When In on Ge's site next to a vacancy of Ge in diamond-cubic Ge (Fd-3m) (at the measured lattice, charge 0, spin 1/2, about C2h symmetry, nucleus: Ge with 4 Ge at 2.45 to 2.48 Å, 4.16 Å from the atom with the most spin, mean of 2 alike) is calculated with DD-PBE0 on HSE06 geometries (remark: probably depends on the cell's size; sensitive to the k-mesh), the net spin on the atom (in its Voronoi cell) is 0.015 electrons. We ran DD-PBE0 on HSE06 geometries on a Cr_Sn center in rutile SnO₂ (charge +1, spin 1/2, about D2h symmetry, nucleus: Cr with 6 O at 1.89 to 1.90 Å, part of the defect and with the most spin) (remark: the ground state is unsure) and found that its net spin on the atom (in its Voronoi cell) is 1.307 electrons. We ran r²SCAN on HSE06 geometries on Mg_Hf–Ta_Hf in monoclinic HfO₂ (P2₁/c) (charge 0, spin 1/2, about C1 symmetry, nucleus: Hf with 7 O at 2.03 to 2.21 Å, 2.17 Å from the atom with the most spin) (remark: this charge is never the stable one) and found that its net spin on the atom (in its Voronoi cell) is -0.013 electrons. We ran HSE06 on a Tc_C center in diamond (C) (charge 0, spin 1/2, about D2d symmetry, nucleus: Tc with 12 C at 1.83 to 2.59 Å, part of the defect and with the most spin) and found that its net spin on the atom (in its Voronoi cell) is 0.782 electrons, its net s spin on the atom (in its PAW sphere) is 0.006 electrons, its net p spin on the atom (in its PAW sphere) is -0.003 electrons and its net d spin on the atom (in its PAW sphere) is 0.752 electrons.